formula  symmetry  theory  result
NbVPt6  P4/mmm  r²SCAN  niobium site moment 0.13 Bohr magnetons; vanadium site moment 1.98 Bohr magnetons
Tl3Ce3NpS8  R-3m  r2SCAN+rVV10  neptunium site moment 2.98 Bohr magnetons
ordered Hf0.5Zr0.5Ag2  P4/mmm  r²SCAN  hafnium site moment -0.23 Bohr magnetons; zirconium site moment 0.37 Bohr magnetons
Y8MnIn3  P63mc  r²SCAN  manganese site moment 4.01 Bohr magnetons; indium site moment 0.04 Bohr magnetons
RbCdPuS3  P2_1/m  r2SCAN+rVV10  plutonium site moment 4.70 Bohr magnetons
GaUI4  C2/m  r2SCAN+rVV10  uranium site moment 2.83 Bohr magnetons
Ti2MnGa  P4/mmm  r²SCAN  titanium site moment -0.85 Bohr magnetons; manganese site moment 3.56 Bohr magnetons
Li4MnI6F  F-43m  r2SCAN+U+rVV10  manganese site moment 4.36 Bohr magnetons; iodine site moment -0.06 Bohr magnetons
C14H26MnO20S2  P-1  r2SCAN+U+rVV10  manganese site moment 4.29 Bohr magnetons
cementite (Fe3C)  Pnma  r²SCAN  carbon site moment -0.17 Bohr magnetons
BaYBi  I4/mmm  r2SCAN+rVV10  barium site moment 0.10 Bohr magnetons; yttrium site moment 0.42 Bohr magnetons; bismuth site moment -0.03 Bohr magnetons
K2Pa2PuSe6  C2/m  r2SCAN+rVV10  protactinium site moment 1.12 Bohr magnetons; plutonium site moment 5.13 Bohr magnetons
WNi6Pt5  Immm  r²SCAN  tungsten site moment -0.14 Bohr magnetons
Fe2Co3  R-3m  r²SCAN  iron site moment 2.99 Bohr magnetons
TlCrVCl6  P-31c  r2SCAN+U+rVV10  chromium site moment 2.82 Bohr magnetons; vanadium site moment 2.45 Bohr magnetons
Mn7AuN2  P4/mmm  r²SCAN  gold site moment 0.09 Bohr magnetons; nitrogen site moment -0.07 Bohr magnetons
Pu2H3Se  P6_3/mmc  r²SCAN  plutonium site moment 4.54 Bohr magnetons; selenium site moment -0.07 Bohr magnetons
CaY(BO3)2  R-3  r²SCAN  oxygen site moment 0.11 Bohr magnetons
Y12Co6Zn  Im-3  r²SCAN  yttrium site moment -0.13 Bohr magnetons; cobalt site moment 1.01 Bohr magnetons; zinc site moment -0.04 Bohr magnetons
GdCo4B4  P42/nmc  r²SCAN  gadolinium site moment 6.96 Bohr magnetons; cobalt site moment 0.68 Bohr magnetons
RbNiPaTe4  P2_1/m  r2SCAN+rVV10  nickel site moment 0.15 Bohr magnetons; protactinium site moment -0.04 Bohr magnetons
GdTiSbO6  P312  r²SCAN  gadolinium site moment 6.88 Bohr magnetons
CaIn2UTe4  P2/m  r2SCAN+rVV10  uranium site moment 2.37 Bohr magnetons
Zr3NbV8  R3m  r²SCAN  niobium site moment -0.19 Bohr magnetons
AgNp2I8  C2/m  r2SCAN+rVV10  silver site moment -0.15 Bohr magnetons; neptunium site moment 3.80 Bohr magnetons
NiFeCrO4 spinel  P4_122  r2SCAN+U  nickel site moment 1.64 Bohr magnetons; iron site moment -3.74 Bohr magnetons; chromium site moment 2.36 Bohr magnetons
LaTa2Fe9  R-3m  r²SCAN  lanthanum site moment -0.27 Bohr magnetons; tantalum site moment -0.71 Bohr magnetons
MnAgAu  I4mm  r²SCAN  manganese site moment 4.16 Bohr magnetons; gold site moment 0.05 Bohr magnetons
Rb3Cd2CrCl9  C2/m  r2SCAN+U+rVV10  chromium site moment 3.44 Bohr magnetons
EuZn2Si2  I4/mmm  r²SCAN  europium site moment 6.81 Bohr magnetons
EuThSi2O7  C2  r²SCAN  europium site moment 6.71 Bohr magnetons
Rb2KVH6  Fm-3m  r²SCAN  vanadium site moment 1.32 Bohr magnetons